DFT results

| crystal | symmetry | functional | largest on-site spin moment [μB] |
|---|---|---|---|
| cesium cadmium cobalt fluoride Cs4CdCo3F12 | C2, #5 | PBE+U | 2.790 |